First-principles data

compound & space group & case & theory & remark & result & measured \\
\hline
CaNi$_3$ & R-3m, no. 166 & (01-12) surface plane & r²SCAN & - & work function 3.49 eV & - \\
Sb$_2$PSe$_2$ & C2/m, no. 12 & - & r²SCAN+D4 & - & density 5.54 g/cm³; energy above competing phases 28 meV/atom & - \\
Zn$_{16}$Ti$_{16}$O$_{47}$S & P1, no. 1 & - & r²SCANh & - & density 5.21 g/cm³; energy above competing phases 69 meV/atom & - \\
Ni$_{47}$RhGe$_{16}$ & I4/mmm, no. 139 & - & r²SCAN & - & shear modulus 98 GPa; Young's modulus 254 GPa & - \\
La8V7WO32 & P1 & - & PBEsol & - & shear modulus 42 GPa; Young's modulus 111 GPa & - \\
delafossite CuRhO$_2$ & R-3m, no. 166 & - & DD-RSH-CAM with spin-orbit coupling & - & calculated excess of the least direct gap over the band gap by DD-RSH-CAM 0.86 eV & - \\
B1 CaS & - & - & r²SCAN+rVV10 & - & formation energy -2.48 eV/atom & formation enthalpy = -477 kJ/mol (oldhamite, 298.15 K) \\
Ba$_7$MgGe$_8$O$_{24}$ & P1, no. 1 & - & HSE06 & - & calculated least direct gap 5.27 eV; calculated band gap with spin-orbit coupling 5.24 eV; density 4.78 g/cm³; energy above competing phases 57 meV/atom & - \\
Cu2MoO5 & C2/m & - & r²SCAN & - & elongation of the equilibrium shape 1; flatness of the equilibrium shape 2.28; share of the equilibrium shape on its main form of face 41 %; mean surface energy of the equilibrium shape 0.44 J/m²; formation energy of a 5 nm particle -1.345 eV per atom; sphericity of the equilibrium shape 0.81 & - \\
InSn2Sb & I-42d & (213) surface & r²SCAN+rVV10 & - & surface energy 0.64 J/m2 & - \\
Sr$_8$GaAl$_{11}$O$_{24}$Se$_2$ & P-4, no. 81 & - & r²SCAN & - & bulk modulus 87 GPa & - \\
Ca$_5$Ge$_3$ & I4/mcm, no. 140 & (001) surface plane & r²SCAN & - & work function 3.92 eV & - \\
AgGaO$_2$ & Pna2$_1$, no. 33 & start: r²SCAN, carriers: electrons & G0W0@r²SCAN, with spin-orbit coupling where it matters, at 300 K & - & density-of-states mass of the electrons by G0W0 0.25 mₑ & - \\
ZrTiAl & P6$_3$/mmc, no. 194 & (11-20) surface plane & r²SCAN & - & surface energy 1.83 J/m2 & - \\
Zn16TcSi15O48 & P1 & - & r²SCAN & - & shear modulus 49 GPa; Young's modulus 123 GPa & - \\
Ag16RhSn7Te8S16 & P1 & (2-10) surface & r²SCAN+rVV10 & may be polar & surface energy 0.58 J/m2 & - \\